splitting of Si(OSiH3)(CH3)2–OSiH3 (a cluster mimicking low-k organosilica) at the Si–O bond by OH⁻ under aqueous conditions, 3 additional explicit water molecules, 1 M etchant, associative mechanism | r2SCAN-D4/SMD//B3LYP-D4 (remark: this method missed its lab check) | Gibbs energy of the reactant complex relative to the separated reactants (25 °C) 33.5 kJ/mol | Gibbs energy of the first transition state relative to the separated reactants (Si-O forms, 25 °C) 62.5 kJ/mol | Gibbs energy of the intermediate relative to the separated reactants (adduct, 25 °C) 45.0 kJ/mol | Gibbs energy of the second transition state relative to the separated reactants (Si-O breaks, 25 °C) 55.3 kJ/mol | Gibbs energy of the product complex relative to the separated reactants (25 °C) -4.5 kJ/mol
the aqueous cleavage of the Si-C bond of Si(OH)3-CH2Si(OH)3 (a cluster model of SiC or SiCO) by OH⁻, 3 further explicit waters, etchant at 1 mol/L, associative path | PBE0-D3(BJ)/SMD//B3LYP-D4 (remark: this method missed its lab check) | Gibbs energy of the reactant complex relative to the separated reactants (25 °C) -15.8 kJ/mol | Gibbs energy of the first transition state relative to the separated reactants (Si-O forms and H transfer, 25 °C) 31.9 kJ/mol | Gibbs energy of the intermediate relative to the separated reactants (adduct, 25 °C) 18.3 kJ/mol | Gibbs energy of the second transition state relative to the separated reactants (Si-C breaks and H transfer, 25 °C) 91.3 kJ/mol | Gibbs energy of the product complex relative to the separated reactants (25 °C) -97.6 kJ/mol
aqueous-phase silicon–nitrogen bond hydrolysis assisted by H3PO4 in silicon nitride modeled as the Si(OH)3-N(SiH3)2 cluster, 3 additional explicit water molecules, 1 M etchant, associative mechanism | r2SCAN-D4/SMD//B3LYP-D4 (remark: this method missed its lab check) | Gibbs energy of the reactant complex relative to the separated reactants (25 °C) 5.6 kJ/mol | Gibbs energy of the first transition state relative to the separated reactants (Si-O forms, 25 °C) 73.1 kJ/mol | Gibbs energy of the first intermediate relative to the separated reactants (adduct, 25 °C) 47.6 kJ/mol | Gibbs energy of the second intermediate relative to the separated reactants (adduct, 25 °C) 38.0 kJ/mol | Gibbs energy of the product complex relative to the separated reactants (25 °C) -13.7 kJ/mol
the aqueous cleavage of the Si-O bond of Si(OH)3-OHf(OH)3 (a cluster model of a silicate of Hf) by H3PO4, 3 further explicit waters, etchant at 1 mol/L, associative path | ωB97M-V/SMD//B3LYP-D4 (remark: this method missed its lab check; includes the metal's uptake of water; the metal may hold too few waters; forms with a further bridge, which can be much lower, were left out) | Gibbs energy of the reactant complex relative to the separated reactants (25 °C) -62.0 kJ/mol | Gibbs energy of the first transition state relative to the separated reactants (Si-O forms and H transfer, 25 °C) 1.9 kJ/mol | Gibbs energy of the intermediate relative to the separated reactants (adduct, 25 °C) -14.0 kJ/mol | Gibbs energy of the second transition state relative to the separated reactants (Si-O breaks, 25 °C) -2.7 kJ/mol | Gibbs energy of the product complex relative to the separated reactants (25 °C) -45.9 kJ/mol
aqueous cleavage of the In-O bond of In(OH)2(H2O)-OZn(OH)(H2O)2 (a cluster model of an oxide of In, Ga, Zn or Sn, such as IGZO or ITO) by water, microsolvated by 3 additional waters, hydrolysis in pure water | ωB97M-V/C-PCM//B3LYP-D4 (remark: this method missed its lab check; includes the metal's uptake of water; the metal may hold too few waters; forms with a further bridge, which can be much lower, were left out) | Gibbs energy of the reactant complex relative to the separated reactants (25 °C) -26.3 kJ/mol | Gibbs energy of the transition state relative to the separated reactants (In-O breaks, 25 °C) 21.4 kJ/mol | Gibbs energy of the product complex relative to the separated reactants (25 °C) 8.7 kJ/mol
aqueous H2O2 etch step on an oxidized Sn nitride surface (cluster Sn(OH)3-NHSn(OH)3, Sn-N bond broken, O-O bond kept), with 3 extra explicit water molecules and 1 M etchant, route where the new group first attaches to the metal | LC-ωPBE-D3(BJ)/SMD//B3LYP-D4 (remark: this method missed its lab check; includes the metal's uptake of water; the metal may hold too few waters; forms with a further bridge, which can be much lower, were left out) | Gibbs energy of the reactant complex relative to the separated reactants (25 °C) -90.8 kJ/mol | Gibbs energy of the first transition state relative to the separated reactants (Sn-O forms, Sn-O breaks and H transfer, 25 °C) 17.4 kJ/mol | Gibbs energy of the intermediate relative to the separated reactants (with the bond whole and a new group other than water on the metal, 25 °C) -77.4 kJ/mol | Gibbs energy of the second transition state relative to the separated reactants (Sn-N breaks, 25 °C) -18.8 kJ/mol | Gibbs energy of the product complex relative to the separated reactants (25 °C) -79.9 kJ/mol
rupture of the Hf–O linkage of Hf(OH)3–OSi(OH)3 (a molecular model of hafnium silicate) on reaction with HCl in water, 3 additional explicit water molecules, 1 M preassociated etchant, incoming ligand binds to the metal first | PBE0-D3(BJ)/SMD//B3LYP-D4 (remark: this method missed its lab check; includes the metal's uptake of water; the metal may hold too few waters; forms with a further bridge, which can be much lower, were left out) | Gibbs energy of the reactant complex relative to the separated reactants (25 °C) -74.0 kJ/mol | Gibbs energy of the first transition state relative to the separated reactants (Hf-Cl forms, 25 °C) -33.0 kJ/mol | Gibbs energy of the first intermediate relative to the separated reactants (with the bond whole and a new group other than water on the metal, 25 °C) -63.6 kJ/mol | Gibbs energy of the second transition state relative to the separated reactants (2 H transfers, 25 °C) -24.3 kJ/mol | Gibbs energy of the second intermediate relative to the separated reactants (with the bond whole and a new group other than water on the metal, 25 °C) -28.4 kJ/mol | Gibbs energy of the product complex relative to the separated reactants (25 °C) -42.4 kJ/mol
the aqueous cleavage of the Si-O bond of Si(OSi(OH)3)2F-OSi(OH)3 (a cluster model of SiO2) by F⁻, 3 further explicit waters, etchant at 1 mol/L, associative path | ωB97M-V/SMD//B3LYP-D4 (remark: this method missed its lab check) | Gibbs energy of the reactant complex relative to the separated reactants (25 °C) -14.5 kJ/mol | Gibbs energy of the intermediate relative to the separated reactants (adduct, 25 °C) 13.8 kJ/mol | Gibbs energy of the second transition state relative to the separated reactants (Si-O breaks, 25 °C) 53.6 kJ/mol | Gibbs energy of the product complex relative to the separated reactants (25 °C) 19.0 kJ/mol
wet-etch step in which HF in water breaks the SiH2-Si bond on a Si(100)-like edge of the H-capped Si10 cage, explicit solvation by 3 extra waters, 1 molar etchant, direct channel, not via an adduct | r2SCAN-D4/SMD//B3LYP-D4 (remark: this method missed its lab check) | Gibbs energy of the reactant complex relative to the separated reactants (25 °C) 27.2 kJ/mol | Gibbs energy of the transition state relative to the separated reactants (Si-F forms, Si-Si breaks and 3 H transfers, 25 °C) 106.6 kJ/mol | Gibbs energy of the product complex relative to the separated reactants (25 °C) -11.7 kJ/mol
the aqueous cleavage of the Si-C bond of SiF3-CH3 (a cluster model of a low-k organosilicate) by OH⁻, 6 further explicit waters, etchant at 1 mol/L, associative path | LC-ωPBE-D3(BJ)/SMD//B3LYP-D4 (remark: this method missed its lab check) | Gibbs energy of the reactant complex relative to the separated reactants (25 °C) 28.0 kJ/mol | Gibbs energy of the first transition state relative to the separated reactants (Si-O forms and H transfer, 25 °C) 38.6 kJ/mol | Gibbs energy of the intermediate relative to the separated reactants (adduct, 25 °C) -42.7 kJ/mol | Gibbs energy of the second transition state relative to the separated reactants (Si-O forms, Si-C breaks and H transfer, 25 °C) 93.1 kJ/mol | Gibbs energy of the product complex relative to the separated reactants (25 °C) -143.4 kJ/mol
splitting of Si(CH3)3–OSiH3 (a cluster mimicking low-k organosilica) at the Si–O bond by HF2⁻ under aqueous conditions, 3 additional explicit water molecules, 1 M etchant, associative mechanism | r2SCAN-D4/SMD//B3LYP-D4 (remark: this method missed its lab check) | Gibbs energy of the reactant complex relative to the separated reactants (25 °C) 26.7 kJ/mol | Gibbs energy of the first transition state relative to the separated reactants (Si-F forms, 25 °C) 85.2 kJ/mol | Gibbs energy of the intermediate relative to the separated reactants (adduct, 25 °C) 79.8 kJ/mol | Gibbs energy of the product complex relative to the separated reactants (25 °C) 24.1 kJ/mol
aqueous In-O scission with the HF/H3O⁺ pair as the etchant (InF2(H2O)-OIn(OH)2(H2O) cluster for In2O3), 3 additional explicit water molecules, 1 M preassociated etchant, incoming ligand binds to the metal first | ωB97M-V/SMD//B3LYP-D4 (remark: this method missed its lab check; includes the metal's uptake of water; the metal may hold too few waters; forms with a further bridge, which can be much lower, were left out) | Gibbs energy of the reactant complex relative to the separated reactants (25 °C) -145.7 kJ/mol | Gibbs energy of the first transition state relative to the separated reactants (In-F forms, 25 °C) -116.9 kJ/mol | Gibbs energy of the intermediate relative to the separated reactants (with the bond whole and a new group other than water on the metal, 25 °C) -161.0 kJ/mol | Gibbs energy of the product complex relative to the separated reactants (25 °C) -94.6 kJ/mol
breaking of the Si-O bond in a cluster model of SiO2, SiF3-OSiH3, on reaction with NH2O⁻ in the aqueous phase, 3 additional explicit water molecules, 1 M etchant, associative mechanism | ωB97M-V/C-PCM//B3LYP-D4 (remark: this method missed its lab check) | Gibbs energy of the reactant complex relative to the separated reactants (25 °C) 51.1 kJ/mol | Gibbs energy of the first intermediate relative to the separated reactants (adduct, 25 °C) -41.8 kJ/mol | Gibbs energy of the second transition state relative to the separated reactants (Si-O forms and H transfer, 25 °C) -25.9 kJ/mol | Gibbs energy of the second intermediate relative to the separated reactants (adduct, 25 °C) -94.1 kJ/mol | Gibbs energy of the third transition state relative to the separated reactants (Si-N breaks, 25 °C) -65.8 kJ/mol | Gibbs energy of the third intermediate relative to the separated reactants (adduct, 25 °C) -94.9 kJ/mol
Si–N scission reaction between F⁻ and a water-solvated silicon nitride cluster (Si(OH)3-NHSiH3), no further explicit waters, etchant at 1 mol/L, associative path | ωB97M-V/SMD//B3LYP-D4 (remark: this method missed its lab check; with so few waters the separated reactants lie too high, so the etchant seems too reactive) | Gibbs energy of the reactant complex relative to the separated reactants (25 °C) -35.8 kJ/mol | Gibbs energy of the first transition state relative to the separated reactants (Si-F forms, 25 °C) -18.0 kJ/mol | Gibbs energy of the intermediate relative to the separated reactants (adduct, 25 °C) -48.9 kJ/mol | Gibbs energy of the second transition state relative to the separated reactants (Si-N breaks and H transfer, 25 °C) 30.9 kJ/mol | Gibbs energy of the product complex relative to the separated reactants (25 °C) -52.3 kJ/mol
rupture of the Si–N linkage of Si(NH2)2F-NHSiH3, a molecular model of silicon nitride, by HF together with H3PO4 in aqueous medium, with 3 extra water molecules treated explicitly, 1 mol L⁻¹ preassembled etchant, via an associative pathway | PBE0-D3(BJ)/SMD//B3LYP-D4 (remark: this method missed its lab check) | Gibbs energy of the reactant complex relative to the separated reactants (25 °C) -8.2 kJ/mol | Gibbs energy of the first transition state relative to the separated reactants (Si-F forms, 25 °C) 8.4 kJ/mol | Gibbs energy of the first intermediate relative to the separated reactants (adduct, 25 °C) -60.5 kJ/mol | Gibbs energy of the second intermediate relative to the separated reactants (adduct, 25 °C) -73.6 kJ/mol | Gibbs energy of the third transition state relative to the separated reactants (Si-O forms, 25 °C) -40.7 kJ/mol | Gibbs energy of the third intermediate relative to the separated reactants (adduct, 25 °C) -80.6 kJ/mol
oxidation of the Ge–Si bond in Ge(SiH3)(OH)2-SiH3 (a cluster model of SiGe) by aqueous H2O2 in the presence of F⁻, 3 additional explicit water molecules, 1 M preassociated etchant, stepwise oxidation | LC-ωPBE-D3(BJ)/SMD//B3LYP-D4 (remark: this method missed its lab check) | Gibbs energy of the reactant complex relative to the separated reactants (25 °C) 16.1 kJ/mol | Gibbs energy of the first intermediate relative to the separated reactants (with the bond whole, 25 °C) 21.7 kJ/mol | Gibbs energy of the second transition state relative to the separated reactants (Si-O forms, Ge-Si breaks and H transfer, 25 °C) 65.5 kJ/mol | Gibbs energy of the second intermediate relative to the separated reactants (with the bond broken and nothing in its place, 25 °C) 34.7 kJ/mol | Gibbs energy of the third transition state relative to the separated reactants (Si-F breaks, 25 °C) 88.3 kJ/mol | Gibbs energy of the third intermediate relative to the separated reactants (with the bond broken and nothing in its place, 25 °C) 65.4 kJ/mol
aqueous cleavage of the In-O bond of In(OH)2(H2O)-OSn(OH)3 (a cluster model of an oxide of In, Ga, Zn or Sn, such as IGZO or ITO) by H3PO4, with 3 extra explicit water molecules and 1 M etchant, route where the new group first attaches to the metal | ωB97M-V/C-PCM//B3LYP-D4 (remark: this method missed its lab check; includes the metal's uptake of water; the metal may hold too few waters; forms with a further bridge, which can be much lower, were left out) | Gibbs energy of the reactant complex relative to the separated reactants (25 °C) -68.8 kJ/mol | Gibbs energy of the intermediate relative to the separated reactants (with the bond whole and a new group other than water on the metal, 25 °C) -125.4 kJ/mol | Gibbs energy of the second transition state relative to the separated reactants (In-O breaks, 25 °C) -95.6 kJ/mol | Gibbs energy of the product complex relative to the separated reactants (25 °C) -86.0 kJ/mol
aqueous oxidation of the Si-Si bond of Si(SiH3)F2-SiH3 (a cluster model of silicon) by H2O2 with H3O⁺, 3 additional explicit water molecules, 1 M preassociated etchant, stepwise oxidation | r2SCAN-D4/SMD//B3LYP-D4 (remark: this method missed its lab check) | Gibbs energy of the reactant complex relative to the separated reactants (25 °C) 24.7 kJ/mol | Gibbs energy of the intermediate relative to the separated reactants (adduct, 25 °C) 39.9 kJ/mol | Gibbs energy of the second transition state relative to the separated reactants (Si-O forms, Si-Si breaks, O-O breaks and H transfer, 25 °C) 44.0 kJ/mol | Gibbs energy of the product complex relative to the separated reactants (25 °C) -526.4 kJ/mol
the aqueous cleavage of the Zr-O bond of Zr(OH)3-OZr(OH)3 (a cluster model of ZrO2) by H2PO4⁻, 3 further explicit waters, etchant at 1 mol/L, a path on which the metal first binds the new group | r2SCAN-D4/SMD//B3LYP-D4 (remark: this method missed its lab check; includes the metal's uptake of water; the metal may hold too few waters; forms with a further bridge, which can be much lower, were left out) | Gibbs energy of the reactant complex relative to the separated reactants (25 °C) -60.8 kJ/mol | Gibbs energy of the first transition state relative to the separated reactants (Zr-O forms, 25 °C) -40.0 kJ/mol | Gibbs energy of the first intermediate relative to the separated reactants (with the bond whole and a new group other than water on the metal, 25 °C) -108.4 kJ/mol | Gibbs energy of the second transition state relative to the separated reactants (H transfer, 25 °C) -78.2 kJ/mol | Gibbs energy of the second intermediate relative to the separated reactants (with the bond whole and a new group other than water on the metal, 25 °C) -97.9 kJ/mol | Gibbs energy of the third transition state relative to the separated reactants (Zr-O forms, 25 °C) -95.8 kJ/mol
Si–O bond cleavage in Si(OH)3-OZr(OH)3 (zirconium silicate cluster model) by HF2⁻ in aqueous solution, 3 additional explicit water molecules, 1 M etchant, associative mechanism | ωB97M-V/C-PCM//B3LYP-D4 (remark: this method missed its lab check; includes the metal's uptake of water; the metal may hold too few waters; forms with a further bridge, which can be much lower, were left out) | Gibbs energy of the reactant complex relative to the separated reactants (25 °C) -64.6 kJ/mol | Gibbs energy of the first transition state relative to the separated reactants (Si-F forms, 25 °C) -33.5 kJ/mol | Gibbs energy of the first intermediate relative to the separated reactants (adduct, 25 °C) -44.3 kJ/mol | Gibbs energy of the second transition state relative to the separated reactants (H transfer, 25 °C) -21.0 kJ/mol | Gibbs energy of the second intermediate relative to the separated reactants (adduct, 25 °C) -42.2 kJ/mol | Gibbs energy of the third transition state relative to the separated reactants (Si-O breaks, 25 °C) -39.7 kJ/mol
H2SO4 attack on an In(OH)2(H2O)-OIn(OH)2(H2O) cluster representing In2O3 with In–O bond rupture in aqueous medium, 3 additional explicit water molecules, 1 M preassociated etchant, incoming ligand binds to the metal first | ωB97M-V/C-PCM//B3LYP-D4 (remark: this method missed its lab check; includes the metal's uptake of water; the metal may hold too few waters; forms with a further bridge, which can be much lower, were left out) | Gibbs energy of the reactant complex relative to the separated reactants (25 °C) -134.5 kJ/mol | Gibbs energy of the first transition state relative to the separated reactants (In-O forms, 25 °C) -128.7 kJ/mol | Gibbs energy of the first intermediate relative to the separated reactants (with the bond whole and a new group other than water on the metal, 25 °C) -187.1 kJ/mol | Gibbs energy of the second transition state relative to the separated reactants (2 H transfers, 25 °C) -131.3 kJ/mol | Gibbs energy of the second intermediate relative to the separated reactants (with the bond whole and a new group other than water on the metal, 25 °C) -131.9 kJ/mol | Gibbs energy of the third transition state relative to the separated reactants (In-O breaks, 25 °C) -112.1 kJ/mol
the aqueous cleavage of the Si-Sn bond of SiH2(OH)-SnH3 (a cluster model of SiGeSn) by F⁻, 3 further explicit waters, etchant at 1 mol/L, direct path with no adduct | DLPNO-CCSD(T)/CBS//B3LYP-D4 plus ωB97M-V/SMD solvation (remark: this method missed its lab check) | Gibbs energy of the reactant complex relative to the separated reactants (25 °C) 25.0 kJ/mol | Gibbs energy of the first transition state relative to the separated reactants (Si-F forms and Si-Sn breaks, 25 °C) 55.1 kJ/mol | Gibbs energy of the intermediate relative to the separated reactants (with the bond broken and a new group on the center, 25 °C) -11.3 kJ/mol | Gibbs energy of the second transition state relative to the separated reactants (H transfer, 25 °C) 18.2 kJ/mol | Gibbs energy of the product complex relative to the separated reactants (25 °C) -47.0 kJ/mol
aqueous cleavage of the Si-O bond of Si(OH)-O at a bridgehead of the cage Si(OSiH2O)3SiH (a cluster model of SiO2) by F⁻, 3 additional explicit water molecules, 1 M etchant, associative mechanism | ωB97M-V/C-PCM//B3LYP-D4 (remark: this method missed its lab check) | Gibbs energy of the reactant complex relative to the separated reactants (25 °C) 20.9 kJ/mol | Gibbs energy of the first transition state relative to the separated reactants (Si-F forms, 25 °C) 48.0 kJ/mol | Gibbs energy of the intermediate relative to the separated reactants (adduct, 25 °C) 18.0 kJ/mol | Gibbs energy of the second transition state relative to the separated reactants (Si-O breaks, 25 °C) 49.1 kJ/mol | Gibbs energy of the product complex relative to the separated reactants (25 °C) 17.4 kJ/mol
W-O bond breaking by H2O2(aq), without O-O scission, in WO3 modeled as a WO2(OH)-OWO2OH cluster, with 3 extra explicit water molecules and 1 M etchant, route where the new group first attaches to the metal | r2SCAN-D4/SMD//B3LYP-D4 (remark: this method missed its lab check; includes the metal's uptake of water; the metal may hold too few waters; forms with a further bridge, which can be much lower, were left out) | Gibbs energy of the reactant complex relative to the separated reactants (25 °C) -37.8 kJ/mol | Gibbs energy of the first transition state relative to the separated reactants (W-O forms, 25 °C) -9.5 kJ/mol | Gibbs energy of the first intermediate relative to the separated reactants (with the bond whole and a new group other than water on the metal, 25 °C) -30.0 kJ/mol | Gibbs energy of the second transition state relative to the separated reactants (H transfer, 25 °C) 3.6 kJ/mol | Gibbs energy of the second intermediate relative to the separated reactants (with the bond whole and a new group other than water on the metal, 25 °C) -3.3 kJ/mol | Gibbs energy of the third transition state relative to the separated reactants (W-O breaks, 25 °C) 12.2 kJ/mol
the aqueous cleavage of the Si-O bond of SiF3-OGe(OH)3 (a cluster model of SiGe's oxide) by acid hydrolysis with H3O⁺, 3 further explicit waters, etchant at 1 mol/L, associative path | PBE0-D3(BJ)/SMD//B3LYP-D4 (remark: this method missed its lab check; probably too high, as the hydronium must stay beside the bond) | Gibbs energy of the reactant complex relative to the separated reactants (25 °C) 32.0 kJ/mol | Gibbs energy of the first transition state relative to the separated reactants (Si-O forms, 25 °C) 51.5 kJ/mol | Gibbs energy of the first intermediate relative to the separated reactants (adduct, 25 °C) 39.1 kJ/mol | Gibbs energy of the second transition state relative to the separated reactants (H transfer, 25 °C) 49.6 kJ/mol | Gibbs energy of the second intermediate relative to the separated reactants (adduct, 25 °C) 49.9 kJ/mol | Gibbs energy of the third intermediate relative to the separated reactants (adduct, 25 °C) 47.2 kJ/mol
F⁻-induced Si–O bond scission of Si(OH)3-OH in water, 3 additional explicit water molecules, 1 M etchant, associative mechanism | DLPNO-CCSD(T)/CBS//B3LYP-D4 plus ωB97M-V/SMD solvation (remark: this method missed its lab check) | Gibbs energy of the reactant complex relative to the separated reactants (25 °C) 14.4 kJ/mol | Gibbs energy of the first transition state relative to the separated reactants (Si-F forms, 25 °C) 39.5 kJ/mol | Gibbs energy of the intermediate relative to the separated reactants (adduct, 25 °C) 27.4 kJ/mol | Gibbs energy of the second transition state relative to the separated reactants (Si-O breaks and 2 H transfers, 25 °C) 78.6 kJ/mol | Gibbs energy of the product complex relative to the separated reactants (25 °C) 22.7 kJ/mol
aqueous acid attack by H3O⁺ on cluster-modeled Y2O3 (Y(OH)2(H2O)-OY(OH)2(H2O)) with hydrolytic Y-O bond rupture, 1 M etchant, +3 explicit H2O, hydrolytic cleavage | ωB97M-V/SMD//B3LYP-D4 (remark: this method missed its lab check; includes the metal's uptake of water; the metal may hold too few waters; forms with a further bridge, which can be much lower, were left out) | Gibbs energy of the reactant complex relative to the separated reactants (25 °C) -124.5 kJ/mol | Gibbs energy of the transition state relative to the separated reactants (Y-O breaks, 25 °C) -69.7 kJ/mol | Gibbs energy of the product complex relative to the separated reactants (25 °C) -81.5 kJ/mol
aqueous cleavage of the Si-O bond of Si(OH)-O at a corner of the cube Si8O12, whose other corners bear H (a cluster model of SiO2) by HF with H3O⁺, with 3 extra water molecules treated explicitly, 1 mol L⁻¹ preassembled etchant, via an associative pathway | r2SCAN-D4/SMD//B3LYP-D4 (remark: this method missed its lab check) | Gibbs energy of the reactant complex relative to the separated reactants (25 °C) 24.0 kJ/mol | Gibbs energy of the first transition state relative to the separated reactants (Si-F forms and H transfer, 25 °C) 86.3 kJ/mol | Gibbs energy of the first intermediate relative to the separated reactants (adduct, 25 °C) 28.1 kJ/mol | Gibbs energy of the second intermediate relative to the separated reactants (adduct, 25 °C) 44.5 kJ/mol | Gibbs energy of the third transition state relative to the separated reactants (Si-O breaks and H transfer, 25 °C) 60.8 kJ/mol | Gibbs energy of the product complex relative to the separated reactants (25 °C) 11.5 kJ/mol
aqueous cleavage of the Si-O bond of Si(OH)3-OAl(OH)3⁻ (a cluster model of a silicate of Al) by water (helped by H3PO4), 3 additional explicit water molecules, 1 M etchant, associative mechanism | LC-ωPBE-D3(BJ)/SMD//B3LYP-D4 (remark: this method missed its lab check; includes the metal's uptake of water; the metal may hold too few waters; forms with a further bridge, which can be much lower, were left out) | Gibbs energy of the reactant complex relative to the separated reactants (25 °C) -7.2 kJ/mol | Gibbs energy of the first transition state relative to the separated reactants (Si-O forms, 25 °C) 70.3 kJ/mol | Gibbs energy of the first intermediate relative to the separated reactants (adduct, 25 °C) 55.5 kJ/mol | Gibbs energy of the second intermediate relative to the separated reactants (adduct, 25 °C) 43.6 kJ/mol | Gibbs energy of the third transition state relative to the separated reactants (Si-O breaks, 25 °C) 52.8 kJ/mol | Gibbs energy of the product complex relative to the separated reactants (25 °C) -0.5 kJ/mol
the aqueous cleavage of the Si-Ge bond of SiH2(OH)-Ge(GeH3)3 (a cluster model of SiGe) by water, 3 further explicit waters, in pure water, direct path with no adduct | ωB97M-V/C-PCM//B3LYP-D4 (remark: this method missed its lab check) | Gibbs energy of the reactant complex relative to the separated reactants (25 °C) 27.3 kJ/mol | Gibbs energy of the first transition state relative to the separated reactants (Si-O forms, Si-Ge breaks and H transfer, 25 °C) 60.9 kJ/mol | Gibbs energy of the intermediate relative to the separated reactants (with the bond broken and a new group on the center, 25 °C) 48.0 kJ/mol | Gibbs energy of the second transition state relative to the separated reactants (H transfer, 25 °C) 49.8 kJ/mol | Gibbs energy of the product complex relative to the separated reactants (25 °C) -49.1 kJ/mol
wet-etch step in which aqueous HF2⁻ cleaves the Si-Si bond of SiH2-SiH2 in the SiH2(SiH2)4 ring representing amorphous silicon, 3 additional explicit water molecules, 1 M etchant, associative mechanism | LC-ωPBE-D3(BJ)/SMD//B3LYP-D4 (remark: this method missed its lab check) | Gibbs energy of the reactant complex relative to the separated reactants (25 °C) 30.2 kJ/mol | Gibbs energy of the first transition state relative to the separated reactants (Si-F forms and 2 H transfers, 25 °C) 70.8 kJ/mol | Gibbs energy of the first intermediate relative to the separated reactants (adduct, 25 °C) 61.0 kJ/mol | Gibbs energy of the second intermediate relative to the separated reactants (with the bond broken and a new group on the center, 25 °C) 105.0 kJ/mol | Gibbs energy of the product complex relative to the separated reactants (25 °C) -52.5 kJ/mol
Ge–Si oxidation by HO2⁻(aq) in SiGe modeled as the Ge(GeH3)2(OH)-SiH3 cluster, stepwise oxidation mechanism, 3 additional explicit waters, etchant concentration 1 mol/L | ωB97M-V/SMD//B3LYP-D4 (remark: this method missed its lab check) | Gibbs energy of the reactant complex relative to the separated reactants (25 °C) 11.1 kJ/mol | Gibbs energy of the first transition state relative to the separated reactants (Si-O forms, 25 °C) 28.2 kJ/mol | Gibbs energy of the first intermediate relative to the separated reactants (with the bond whole, 25 °C) 7.7 kJ/mol | Gibbs energy of the second intermediate relative to the separated reactants (with the bond broken and nothing in its place, 25 °C) -6.7 kJ/mol | Gibbs energy of the third transition state relative to the separated reactants (Ge-O forms and O-O breaks, 25 °C) 23.4 kJ/mol | Gibbs energy of the product complex relative to the separated reactants (25 °C) -444.0 kJ/mol